BaBi$_4$O$_6$Cl$_2$ [I4/mmm], neutral O monovacancy (next to 4 Bi), cell size N$_{atoms}$ = 26
functional: HSE03
average DOS within approximately ±0.4 eV of the Fermi level: 0.040 states/eV per atom

Ba$_2$SrSeO$_6$ [Fm-3m]
functional: DFT-HSE06
calculated maximum gap around the Fermi energy: 4.767 eV
calculated energy separation between the highest filled and lowest empty states: 4.767 eV